DFT results

According to PBEsol, an O-on-N substitution (next to 6 Ti) in AlV2Ti2N3 (P63/mmc, hexagonal) (5.56% O-doped) has a density of states within about 0.4 eV of the Fermi level of 0.528 states/eV per atom.
According to r2SCAN, a neutral Cu vacancy (site 2 of 3) in copper germanium telluride (Cu2GeTe3) (Fdd2, orthorhombic) (24-site supercell) has a density of states within about 0.4 eV of the Fermi level of 0.305 states/eV per atom.
According to PBEsol, a neutral Mn vacancy in HfMnAs2 (P-3m1, trigonal) (32-site supercell) has a density of states within about 0.4 eV of the Fermi level of 0.496 states/eV per atom, a spin polarisation near the Fermi level of -8.98 %, a net spin moment of the cell of 22.1 μB and a largest spin moment on one atom of 3.288 μB.
According to PBEsol, Sn4CoRuCa2 (Pm, monoclinic) has a density of states within about 0.4 eV of the Fermi level of 0.568 states/eV per atom.
According to r2SCAN+rVV10+SOC, a Ba-on-La substitution (site 2 of 2) in Ni4Co2La3 (C2/m, monoclinic) (1/9 substitution) has a density of states within about 0.4 eV of the Fermi level of 0.795 states/eV per atom.
At the r2SCAN level, Cr2La2CSi2 (I4/mmm, tetragonal) shows a density of states within about 0.4 eV of the Fermi level of 0.740 states/eV per atom.
At the r2SCAN+rVV10 level, a Ni-on-Pt substitution in Pt2Si3 (P63/mmc, hexagonal) (1/16 substitution) shows a density of states within about 0.4 eV of the Fermi level of 0.259 states/eV per atom.
At the PBEsol level, a neutral Bi vacancy (site 1 of 4) in Bi8Ag3Ca4 (P-4m2, tetragonal) (30-site supercell) shows a density of states within about 0.4 eV of the Fermi level of 0.510 states/eV per atom.
At the r2SCAN level, a neutral Ba vacancy (site 2 of 2) in YLa3Ba4Te8 (R-3m, rhombohedral) (32-site supercell) shows a density of states within about 0.4 eV of the Fermi level of 0.462 states/eV per atom.
According to r2SCAN+rVV10, W substituting for Nb in L12 NbRu3 (Pm-3m) (1 in 8) has a density of states within about 0.4 eV of the Fermi level of 1.007 states/eV per atom.
According to r2SCAN+D3(BJ)-ATM, Mo5VTa6C2N6 (P4mm, tetragonal) (intermediate defect pair) has a density of states within about 0.4 eV of the Fermi level of 0.426 states/eV per atom and an interaction energy of the pair (negative for attraction) of -0.132 eV.
At the GAM level, GaMgBa (P4/nmm, tetragonal) shows a density of states within about 0.4 eV of the Fermi level of 0.785 states/eV per atom.
At the optB86b-vdW level, an Ag-on-Ir substitution in IrY2Si2 (C2/m, monoclinic) (1/6 substitution) shows a density of states within about 0.4 eV of the Fermi level of 0.611 states/eV per atom.
At the PBEsol level, Ru5Cr (Amm2, orthorhombic) shows a density of states within about 0.4 eV of the Fermi level of 0.930 states/eV per atom.
At the HISS level, Nb2ScMgN4 (P2/m, monoclinic) shows a density of states within about 0.4 eV of the Fermi level of 0.276 states/eV per atom.
According to rVV10, a Bi-on-Nb substitution in 1T-niobium ditelluride (P-3m1, trigonal) (11.1% Bi-doped) (remark: doubtful: the cells may differ in a second way, such as a distortion that only some of them made, so their differences needn't come from the stated change) has a density of states within about 0.4 eV of the Fermi level of 0.560 states/eV per atom.